LAK on r2SCAN geometries run on amorphous InGaZnO4 (cooled at 3 K/ps), In atom (bonded to 5 O; 3.74 Å from the defect) at an O vacancy (charge 0; the missing O was bonded to 1 In, 1 Ga and 2 Zn; nearest metals Ga at 1.5 Å, Zn at 1.5 Å, In at 2.2 Å, Zn at 2.5 Å and Zn at 3.6 Å) (remark: such values missed their lab check, which had only other elements; a learned potential made the glass) finished: ¹¹⁵In NQCC (C_Q) = 339 MHz